Calculated properties

compound	space group	system	method	remark	maximum potential energy along the trajectory relative to the perfect crystal [eV]
Sb₂Te₃ (antimony telluride)	-	PKA on the Te sublattice, tetradymite structure, bonded to 6 Sb, 140-atom cell at 0 K, at r2SCAN+rVV10's lattice, kicked about 3° off [0001], 48° from pointing at a bonded neighbour, on a line that passes 2.4 Å from the Sb atom 2.1 Å ahead, one trajectory after a recoil of 10.9 eV	RPBE on r2SCAN geometries	not checked against measurements	8.53
AlN (aluminum nitride)	#186	PKA on the Al sublattice, wurtzite structure, bonded to 4 N, 192-atom cell at 0 K, kicked along [-0.73 1 -0.27 -0.28], 43° from pointing at a bonded neighbour, on a line that passes 1.0 Å from the N atom 3.5 Å ahead, one trajectory after a recoil of 88.7 eV	RPBE on r2SCAN geometries	not checked against measurements	61.96